bare Ge(111), with adatoms and rest atoms (2×2), etch step NF3(g) → F (on 1 Ge) + NF2 (near the surface, with no covalent bond to it) (NF3 breaking its N-F bond), cell area 1.66 nm²; RPBE//r2SCAN+rVV10 (remark: not checked against measurements; the path was followed in a higher electronic state); activation energy Ea, referenced to the adsorbed state: 0.18 eV; transition-state energy relative to the separated reactants: 0.32 eV; activation barrier in the reverse direction: 1.73 eV; effective activation energy Ea,eff (largest uphill climb from any state to a later one): 0.32 eV
otherwise Cl-covered Si(001) with a (2×1) reconstruction, reaction H* + H* → H2(g) (recombinative desorption) at the two atoms of one dimer (Ge-H and Ge-H), surface supercell of 2.36 nm²; RPBE//r2SCAN+rVV10 (remark: r2SCAN+rVV10 missed its lab check on barriers); activation barrier: 2.08 eV; Ea,rev (from adsorbed products): 1.02 eV
H-covered diamond(111), reaction H(g) + H* → H2(g) (abstraction by a radical) at a surface C atom, 0.88 nm² cell; HSE06-D3(BJ)//r2SCAN+rVV10 with a ωB97M-V cluster correction (remark: r2SCAN+rVV10 missed its lab check on barriers); Ea (relative to the adsorbed state): 0.19 eV; transition-state energy relative to the separated reactants: 0.28 eV; Ea,rev (from adsorbed products): 0.40 eV; ΔE‡_overall, largest rise from any state to a subsequent one, desorption step included: 0.28 eV
a-Si3N4 with 4.3 NH2/nm² and 4.3 NH/nm², reaction N-H* + Ru(EtCp)2 → N-Ru(EtCp)* + EtCpH (Ru(EtCp)2 = bis(ethylcyclopentadienyl)ruthenium), supercell area of 1.16 nm²; optB88-vdW//r2SCAN+rVV10 (remark: r2SCAN+rVV10 missed its lab check on barriers; a higher saddle may lie on the way; a lower path may exist; crowded by its periodic images; its edge-sharing tetrahedra may be unusually reactive; one patch of a glass that a learned potential made; the slab has a lower form); activation energy Ea referenced to the adsorbed state: 2.37 eV